First-principles data

[PBE] NiCoFe in P2/m, no. 10: minimum distance between any two atoms = 2.422 angstrom
[revTPSS] La2MgO4 in I4/mmm, no. 139: calculated bandgap energy = 2.4 eV
[PBEsol] Na6ZnSn2 in C2/m, (010) surface, 8.1 Å film: near-Fermi-level density of states (DOS, window half-width ≈ 0.2 eV) = 0.380 states/eV per atom
[LDA] AgCoO2 in R-3m, (11-20) surface, 8.5 Å film: vacuum work function = 4.8 eV